crystal & symmetry & theory & average Ir-site bond length (10 nearest neighbors) [Å] \\
\hline
Ir2Pd2GeSi3 & Pm & DFT-PBEsol & 2.629 \\